First-principles data

Calculations on the oxygen-magnesium pair (O_C–Mg_C) in cubic diamond (carbon) (charge 0, spin 1, about Cs symmetry, nucleus: C with 3 C at 1.49 to 1.50 Å and 1 Mg at 2.01 Å, 4.31 Å from the atom with the most spin) with r²SCAN on HSE06 geometries (remark: the ground state is unsure; in a test radical the isotropic part was over 25% off the all-electron value) yield an isotropic ¹³C hyperfine coupling a of 58.3 MHz and an axial ¹³C hyperfine coupling b (A∥ = a + 2b) of 24.1 MHz.
Calculations on Be on C's site in 4H-SiC (P63mc) (4H polytype, charge +1, spin 3/2, on the quasi-cubic site of C, about C3v symmetry, nucleus: C with 4 Si at 1.87 to 1.89 Å, 3.12 Å from the atom with the most spin, mean of 6 alike) with DD-PBE0 on HSE06 geometries (remark: this charge is never the stable one) yield an isotropic ¹³C hyperfine coupling a of 5.21 MHz, an axial ¹³C hyperfine coupling b (A∥ = a + 2b) of 2.41 MHz and a net spin on the atom (in its Voronoi cell) of 0.068 electrons.